{"formula": "cubic Rh", "sg": "Fm3̄m, no. 225", "case": "freestanding 0.76-nm-thick (100)-oriented thin film, 4 atomic layers, with 6.9 Cl atoms/nm² adsorbed in an ordered layer on the top face, 300 K, current along [001]", "xc": "RPBE on rescaled r²SCAN geometries", "remark": "not checked against measurements; for the clean film: functionals differ widely on its moments", "fraction of the adsorbate-free film's ballistic conductance along the same lattice direction": 0.716}